{"formula": "Ag3AuIn8", "sg": "I4122", "xc": "DFT-HSE06", "remark": "doubtful: it includes the strain energy of another functional's geometry", "energy relative to the ordered P422 structure [meV per atom]": 0.106}
{"formula": "tetragonal PtNi3Ta8", "sg": "I4/m, No. 87", "xc": "r2SCAN-L", "remark": "doubtful: it includes the strain energy of another functional's geometry", "energy relative to the ordered P422 structure [meV per atom]": 6.252}